Computed values

formula, symmetry, system, theory, remark, result
Li2Mg3BeIn2Te8, "P1, no. 1", -, r2SCAN+rVV10, -, ρ_calc 4.44 g/cm3; energy relative to competing phases 18 meV/atom; cohesion energy 3.17 eV/atom
wurtzite BeSe, P63mc, -, PBEsol-1/2, -, PBEsol-1/2 lowest direct band gap minus fundamental band gap 0.58 eV
CsHfV12Sn7Sb7, "P-6m2, no. 187", -, r2SCAN+rVV10, -, K0 57 GPa
Dy15Mg2I16Cl31, "P1, no. 1", -, optB86b-vdW, 4f moments left out, magnetization M 0.00 μ_B/atom
PbSiC2, P3m1, (20-21) surface, DFT-r2SCAN, may be polar, E_surf 0.57 J m-2
NbFe2, "Fd-3m, no. 227", -, DFT-r2SCAN, -, K0 178 GPa
Zn2TiO4, Pnma, interstitial H, "the study of a defect (r2SCAN, against HSE06's band edges, with one trapped carrier's self-interaction removed)", -, defect formation energy at mid-gap under the most favorable growth conditions 0.22 eV
Cs2NaLi4SbTe2, "I4/mmm, no. 139", -, "G0W0@r2SCAN, before the exciton", -, calculated G0W0 band gap without excitonic effects 2.56 eV